Computed values

crystal & space group & case & method & remark & result \\
\hline
W7Co6 & R-3m & (10-11) surface, 12.2 Å film & PBEsol & - & density of electronic states g(E) within roughly 0.2 eV on either side of the Fermi level 1.045 states/eV per atom \\
Hf5SSe8Te & Cm & sheet, 1 layer & rVV10 & - & formation energy from the elements -1.17 eV per atom \\
magnesium vanadium aluminum carbide MgV4AlC2 & P-6m2 & - & PBEsol & - & formation energy from the elements -0.44 eV per atom \\
Ru-Rh-Pt compound Ru2Rh3Pt4 & C2/m & (100) surface, film 16.4 angstroms in thickness & HSEsol & doubtful: it includes the strain energy of another functional's geometry & surface energy σ 3.28 J/m² \\
CaPdAs2 & Cmcm & (001) surface, 9.3 Å film & optB88-vdW & doubtful: it includes the strain energy of another functional's geometry & surface energy σ 0.77 J/m² \\
ZrPd2Zn2 & P4/mbm & (100) surface, 11.0 Å film & BEEF-vdW & doubtful: it includes the strain energy of another functional's geometry & surface energy σ 1.50 J/m² \\
Cd4HgS3Te2 & Cm & Bi-for-Te substitution (next to 2 Cd and 2 Hg), 1 out of 6 & mBEEF & - & theoretical HOMO-LUMO energy gap ΔEHL 0.000 eV \\
Al3N2P & Cm & neutral P monovacancy (site 1 of 2), supercell of 36 atoms & DD-PBE0 & - & theoretical width of the largest electronic gap close to EF 0.884 eV; theoretical HOMO-LUMO energy gap ΔEHL 0.884 eV; net magnetic moment of the simulation cell (spin only) 1 Bohr magnetons; largest single-site spin moment (m_max) 0.060 Bohr magnetons \\
platinum gallium silicide PtGaSi & P4/nmm & (100) surface, film 10.3 angstroms in thickness & r2SCAN & doubtful & density of electronic states g(E) within roughly 0.2 eV on either side of the Fermi level 0.393 states/eV per atom \\
MgIn2Ga2 & P4/mbm & (100) surface, 7.2 Å film & PBEsol & - & work function Φ 4.01 eV \\
rhombohedral CaC6(10-10) surface & - & film 3.7 angstroms in thickness & r2SCAN & - & density of electronic states g(E) within roughly 0.2 eV on either side of the Fermi level 0.099 states/eV per atom \\
AgCu2PS4 & Pmn21 & Ni-for-Ag substitution, 1 out of 4 & r2SCAN & - & substitution energy E_sub 0.26 eV \\
rubidium nickel hydride Rb2NiH4 & I4/mmm & (100) surface, film 8.8 angstroms in thickness & HSE06 & - & theoretical VBM–CBM gap 2.72 eV \\
Pt-Pd-Cu compound PtPd4Cu4 & I4/mmm & (110) surface, film 11.4 angstroms in thickness & r2SCAN & - & average distance from each atom to its closest neighbor 2.616 Å; distance between the top and bottom atomic planes of the slab 9.470 Å; smallest interatomic separation 2.570 Å \\
scandium tin oxide Sc6Sn2O & Fm-3m & (111) surface, film 15.3 angstroms in thickness & PBEsol & - & surface energy σ 1.28 J/m² \\
Cs2PdTeO6 & P-3m1 & (11-20) surface, 6.4 Å film & PBEsol & - & surface energy σ 0.23 J/m² \\